Na3Ru4O12 [P1]
functional: r2SCAN
net magnetization: 0.0 Bohr magnetons per atom